First-principles data

Compound & Space group & System & measured & Functional & Remark & Result \\
\hline
antifluorite potassium telluride & - & 2 GPa & - & hybrid DFT (HSE06) & - & calculated band gap 3.10 eV \\
Bi2Tl & #191 & - & - & vdW-DF-cx & without LO-TO splitting & highest Γ-point phonon frequency 78 1/cm \\
Al2N4ScY & #8 & - & - & SevenNet-0 (machine-learned potential) & - & formation enthalpy -1.38 eV per atom \\
ClMg2P & #160 & - & - & RPBE & doubtful & hole conductivity effective mass (directional harmonic mean) 0.437 m_e \\
MgSiN2 (magnesium silicon nitride) & #160 & +1.5% (0001) biaxial strain & unstrained MgSiN2 (Pna21): band gap 5.6 eV (X-ray emission and absorption) & DFT (PBE) & - & calculated band gap 1.29 eV \\
Ba2GaO6Os & #225 & - & - & DFT (r2SCAN) & not the ground state & electron effective mass 1.22 m_e \\
Ba2O6SnTi & #123 & - & - & r2SCANh & - & calculated band gap 3.10 eV \\
ordered CdS0.5Se0.5 & #156 & - & - & DFT (PBEsol) & without LO-TO splitting & highest Γ-point phonon frequency 263 1/cm \\